Simulation summary

tetragonal zinc manganese aluminum selenide ZnMnAl<sub>4</sub>Se<sub>8</sub> (P-4)
functional: r2SCAN+rVV10
shear elastic modulus: 25 GPa
Young's modulus: 63 GPa

monoclinic bismuth sulfide BiS<sub>2</sub> (C2/m), (31-2) facet
functional: r2SCAN+D4
E<sub>surf</sub>: 0.42 J m⁻²

hexagonal Ca(OH)Cl (P6<sub>3</sub>mc)
functional: HSE06+D3
computed electronic band gap: 7.05 eV

rhombohedral HfTiCN (R3m)
functional: Eliashberg theory (on r2SCAN's linear response, with PBEsol's spin-orbit correction)
Sommerfeld coefficient γ (r2SCAN, SOC-corrected where applicable): 4.26 mJ/(mol K²)
anisotropic Eliashberg T<sub>c</sub> (r2SCAN, with any spin-orbit correction): 2.4 K
electron-phonon mass enhancement parameter λ: 0.48
superconducting transition temperature from isotropic Eliashberg theory: 2.1 K
relative width of the superconducting gap distribution on the Fermi surface in r2SCAN, with any spin-orbit coupling correction: 48 %
clean-limit London penetration depth: 39 nm

KSn(SO4)F (P-1)
functional: the Bethe-Salpeter equation for an X-ray absorption spectrum (on r2SCAN's bands)
σ<sub>abs</sub> at the first F K-edge XAS peak (BSE): 1.56 Mb

monoclinic MgZn<sub>2</sub>(AsO<sub>4</sub>)<sub>2</sub> (P2<sub>1</sub>/c)
functional: DFT-r2SCAN
shear elastic modulus: 33 GPa
Young's modulus: 86 GPa

orthorhombic KAsO<sub>3</sub> (P2<sub>1</sub>2<sub>1</sub>2<sub>1</sub>)
functional: DFT-r2SCAN
density ρ: 3.06 g/cc
energy relative to the most stable decomposition products: 10 meV per atom
atomization energy per atom: 4.11 eV atom⁻¹

rhombohedral YZnPO (R-3m)
functional: DFT-HSE06
computed minimum direct band gap: 2.07 eV
computed E<sub>gap</sub> with SO coupling: 1.99 eV
density ρ: 5.07 g/cc
energy relative to the most stable decomposition products: -26 meV per atom

hexagonal strontium aluminum oxide SrAl<sub>12</sub>O<sub>19</sub> (P6<sub>3</sub>mc)
functional: DFT-r2SCAN
computed electronic band gap: 5.55 eV
experiment: SrAl12O19 (magnetoplumbite, P63/mmc): band gap 7.6 eV (approximate)

C14 Laves phase NbFe<sub>2</sub> (P6<sub>3</sub>/mmc)
functional: DFT-r2SCAN
largest atomic magnetic moment: 2.60 μB
saturation magnetization: 1.26 T
absolute DOS spin polarization at E<sub>F</sub>: 44 %
E(lowest non-FM order) − E(FM): 18 meV per magnetic atom

cubic SrVO<sub>3</sub> (Pm-3m)
functional: DFT-r2SCAN
incompressibility: 198 GPa

hexagonal Bi2Ge2Te5 (P-3m1), gap: HSE06, wavelength: 193, thickness: 500
functional: r2SCAN+D4 with independent particles and HSE06's gap
polarization anisotropy of the absorption onset: 0.09 eV
absorption coefficient at 193 nm: 69.43 per μm
maximum theoretical power conversion efficiency (PCE) of a solar absorber layer 500 nm thick: 29.6 %
high-frequency dielectric constant ε<sub>∞</sub> in the independent-particle approximation: 31.92